Q: What does MACE-MPA-0 (machine-learned potential) give for AuCuSn2 (Imm2, #44) (under uniaxial strain of -1% in the [010] direction)?
A: The ΔE vs. the undeformed cell is 0.660 meV/atom and the tension-positive uniaxial stress is -0.991 GPa.

Q: What does EAM (force field) give for FeNi2 (Cmmm) (-0.75% biaxial strain in the (100) plane)?
A: The ΔE vs. the undeformed cell is 1.478 meV/atom and the average in-plane stress (tensile positive) is -3.163 GPa.

Q: What does rVV10 give for ordered PdSn0.5Ge0.5 (Pmn21, #31) (under uniaxial strain of -3% in the [100] direction) (remark: doubtful)?
A: The ΔE vs. the undeformed cell is 2.053 meV/atom.

Q: What does GFN1-xTB (tight binding) give for anatase TiO2 (I41/amd) (-1.5% uniaxial strain along [001])?
A: The ΔE vs. the undeformed cell is 0.524 meV/atom and the tension-positive uniaxial stress is -1.111 GPa.

Task: estimate the rSCAN result for TiWAs2 (Imm2, #44) (+1% isotropic strain within the (010) plane).
Answer: ΔE vs. the undeformed cell 2.347 meV/atom and average in-plane stress (tensile positive) 2.565 GPa

Q: What does PET-MAD-S 1.6 (machine-learned potential) give for rhombohedral GeSe (+1% isotropic strain within the (0001) plane) (remark: doubtful: it relaxed to a cell whose proportions differ from the given one's by over 8%)?
A: The ΔE vs. the undeformed cell is 1.135 meV/atom and the average in-plane stress (tensile positive) is 0.688 GPa.

Q: What does revPBE+D3 give for GaSBr (Pmmn, #59) (under uniaxial strain of -2.4% in the [010] direction)?
A: The ΔE vs. the undeformed cell is 2.643 meV/atom and the tension-positive uniaxial stress is -1.498 GPa.

Task: estimate the GFN1-xTB (tight binding) result for wurtzite GaN (+1% isotropic strain within the (0001) plane).
Answer: ΔE vs. the undeformed cell 1.711 meV/atom and average in-plane stress (tensile positive) 2.091 GPa